When a neutral Nb vacancy in MgNbPt2 in P4/mmm (32-atom cell) is calculated with r2SCAN meta-GGA, the density of states within about 0.4 eV of the Fermi level is 0.463 states/eV per atom.

When substitutional C on the O site (CO) in Ba2ScZrO6 in Fm-3m (on 1 of 18 sublattice sites) is calculated with HSE06 hybrid DFT, the density of states within about 0.4 eV of the Fermi level is 0.063 states/eV per atom.

We ran AM05 on A15 V3Ir and found that its density of states within about 0.4 eV of the Fermi level is 0.853 states/eV per atom.

We ran DFT (PBEsol) on substitutional Ge on the Sb site (GeSb) in InAu2Sb in P4/mmm (on 1 of 8 sublattice sites) and found that its density of states within about 0.4 eV of the Fermi level is 0.421 states/eV per atom.

When Ta4NbWP6 in Imm2 is calculated with optPBE-vdW, the density of states within about 0.4 eV of the Fermi level is 0.244 states/eV per atom.

When ScPdNiSi3 in C2/m is calculated with r2SCAN meta-GGA, the density of states within about 0.4 eV of the Fermi level is 0.368 states/eV per atom.

When Cr16Si2Al9 in C2/m (close dopant pair) is calculated with DFT (PBEsol), the density of states within about 0.4 eV of the Fermi level is 0.735 states/eV per atom and the interaction energy of the pair (negative for attraction) is 0.121 eV.

When MgCu2SnSe4 in P-42m is calculated with optPBE-vdW (remark: doubtful: the average over energy may be far from the value at the Fermi level itself, and can even change the other way), the density of states within about 0.4 eV of the Fermi level is 0.231 states/eV per atom.

We ran DFT-LDA on Sn substituting for Al in W6IrAl in Pm-3 (1 in 4) and found that its density of states within about 0.4 eV of the Fermi level is 0.740 states/eV per atom.

When Fe substituting for Ti (15-fold site) in Ti3SnN in Cmcm (1 in 18) is calculated with HISS (remark: doubtful: the cells may be in different spin or electronic states, so their differences needn't come from the stated change), the density of states within about 0.4 eV of the Fermi level is 0.270 states/eV per atom.

When ordered Hf2Se0.5S0.5 in Amm2 is calculated with r2SCAN+SOC, the density of states within about 0.4 eV of the Fermi level is 0.431 states/eV per atom.

We ran r2SCAN+SOC on a neutral Ba-site vacancy (VBa) in BaMg11Zn in C2/m (52-atom supercell) and found that its density of states within about 0.4 eV of the Fermi level is 0.437 states/eV per atom.

We ran WC on substitutional Sb on the Al site (SbAl) in khatyrkite (Al2Cu) (25% Sb substitution) and found that its density of states within about 0.4 eV of the Fermi level is 0.313 states/eV per atom.

We ran MS0 on substitutional Re on the Hf site (ReHf) (10-fold site) in Hf3Te2 in I4/mmm (on 1 of 15 sublattice sites) and found that its density of states within about 0.4 eV of the Fermi level is 0.438 states/eV per atom.

We ran r2SCAN+D3(BJ)-ATM on a neutral interstitial Cu atom (Cu_i) in Hf2TiTe6 in R-3 (36-atom supercell) and found that its density of states within about 0.4 eV of the Fermi level is 0.406 states/eV per atom.

When YCu2Al3 in P6/mmm is calculated with GAM, the density of states within about 0.4 eV of the Fermi level is 0.269 states/eV per atom.